r2SCAN+rVV10 run on AgMgGaTe3 in No. 8 finished: K0 = 44 GPa
r²SCAN run on ZrNbO4F in No. 9 finished: K0 = 89 GPa